- HfZr, (11-20) surface slab, thickness ≈ 8 Å, Ga substituted for the outermost Hf: PBEsol density of states within about 0.2 eV of the Fermi level 1.362 states/eV per atom
- CoCu2 (space group I4/mmm), (001) surface, 11.2 Å film: PBE density of states within about 0.2 eV of the Fermi level 0.902 states/eV per atom, spin polarisation near the Fermi level -61.79 %, largest spin moment on one atom 1.679 μB
- hexagonal Cu3Sn(0001) surface (space group P63/mmc, No. 194), t_film = 6.4 Å: LDA (VWN) density of states within about 0.2 eV of the Fermi level 0.389 states/eV per atom
- monoclinic Si2TiZr (space group P21/m, No. 11): BLYP density of states within about 0.2 eV of the Fermi level 0.296 states/eV per atom
- Mg3Ru2 (space group P4132), (001) surface, 3.5 Å film: PBE density of states within about 0.2 eV of the Fermi level 1.018 states/eV per atom
- orthorhombic CN2Ta3(010) surface (space group Amm2, No. 38), t_film = 18.3 Å: PBE density of states within about 0.2 eV of the Fermi level 0.347 states/eV per atom
- hexagonal NbC (niobium carbide) (space group P63/mmc, No. 194), (0001)-oriented surface, t_film = 4.4 Å: revPBE density of states within about 0.2 eV of the Fermi level 0.483 states/eV per atom
- GaSb (space group I-4m2), (100) surface, 11.1 Å film: PBE density of states within about 0.2 eV of the Fermi level 0.345 states/eV per atom
- tetragonal diiron arsenide (space group P4/nmm, No. 129): PBE density of states within about 0.2 eV of the Fermi level 0.899 states/eV per atom, spin polarisation near the Fermi level -68.31 %, largest spin moment on one atom 2.490 μB [experiment: ordered moment = 2.05 μB (Cu2Sb type, for Fe, site M(II))]
- NiAs-type titanium monosulfide: r2SCAN density of states within about 0.2 eV of the Fermi level 0.630 states/eV per atom
- trigonal HfSeTe (space group P3m1, No. 156), 2D form, thickness 1 layer: rSCAN density of states within about 0.2 eV of the Fermi level 0.138 states/eV per atom
- WGeSi (space group I4mm): LDA density of states within about 0.2 eV of the Fermi level 0.189 states/eV per atom, mean Fermi velocity 4.700 10⁵ m/s
- rhombohedral PtTe(11-20) surface (space group R-3m, No. 166), t_film = 6.0 Å: PBEsol density of states within about 0.2 eV of the Fermi level 0.691 states/eV per atom
- monoclinic GeSi3TaTi(100) surface (space group C2, No. 5), t_film = 6.4 Å: RPBE density of states within about 0.2 eV of the Fermi level 0.542 states/eV per atom
- tetragonal Au2Mn(001) surface (space group I4/mmm, No. 139), t_film = 8.6 Å: PBEsol density of states within about 0.2 eV of the Fermi level 0.566 states/eV per atom, spin polarisation near the Fermi level -40.88 %, largest spin moment on one atom 3.922 μB
- tetragonal AsCoLi(001) surface (space group P4/nmm, No. 129), t_film = 6.1 Å: LDA density of states within about 0.2 eV of the Fermi level 0.881 states/eV per atom
- C49 titanium disilicide(001) surface (space group Cmcm, No. 63), t_film = 3.5 Å: LDA density of states within about 0.2 eV of the Fermi level 0.722 states/eV per atom
- trigonal AlCoW (space group P3112, No. 151): r2SCAN density of states within about 0.2 eV of the Fermi level 0.644 states/eV per atom
- tetragonal CoNb4Si(101) surface (space group P4/mcc, No. 124), t_film = 5.8 Å: r2SCAN density of states within about 0.2 eV of the Fermi level 0.949 states/eV per atom
- monoclinic As2BaNi2 (space group C2/m, No. 12): optB88-vdW density of states within about 0.2 eV of the Fermi level 0.706 states/eV per atom
- CoSn2 (cobalt distannide), (101) surface slab, thickness ≈ 8 Å: PBE density of states within about 0.2 eV of the Fermi level 0.684 states/eV per atom
- AgInSe2 (space group P4/nmm): r2SCAN density of states within about 0.2 eV of the Fermi level 0.268 states/eV per atom
- gamma-MoC (space group P-6m2), (11-20) surface, 4.4 Å film: PBEsol density of states within about 0.2 eV of the Fermi level 0.659 states/eV per atom
- tetragonal AlCoNbRu(110) surface (space group P4mm, No. 99), t_film = 4.3 Å: PBEsol (remark: doubtful) density of states within about 0.2 eV of the Fermi level 0.831 states/eV per atom
- orthorhombic Fe4Ni(010) surface (space group Fmmm, No. 69), t_film = 7.8 Å: PBEsol density of states within about 0.2 eV of the Fermi level 1.060 states/eV per atom, largest spin moment on one atom 2.713 μB
- HfTiSi4 (space group F222), (110) surface, 4.2 Å film: PBEsol density of states within about 0.2 eV of the Fermi level 0.470 states/eV per atom
- trigonal Be2NbSi2Y(11-20) surface (space group P-3m1, No. 164), t_film = 5.6 Å: PBE density of states within about 0.2 eV of the Fermi level 0.578 states/eV per atom
- In3Ni2, (0001) surface slab, thickness ≈ 10 Å: vdW-DF density of states within about 0.2 eV of the Fermi level 0.463 states/eV per atom
- NbSnS4 (space group P2/m), sheet, 2 layers: rev-vdW-DF2 density of states within about 0.2 eV of the Fermi level 0.415 states/eV per atom
- PtSn4-type IrSn4(110) surface, t_film = 11.3 Å: PBE density of states within about 0.2 eV of the Fermi level 0.399 states/eV per atom
- K2NiF4-type CrO4Sr2(001) surface, t_film = 6.3 Å: PBE density of states within about 0.2 eV of the Fermi level 0.416 states/eV per atom, spin polarisation near the Fermi level 98.14 %, largest spin moment on one atom 1.715 μB
- monoclinic MnPd4Zn(010) surface (space group P21/m, No. 11), t_film = 6.2 Å: LDA (remark: not the ground state) density of states within about 0.2 eV of the Fermi level 0.409 states/eV per atom, largest spin moment on one atom 4.314 μB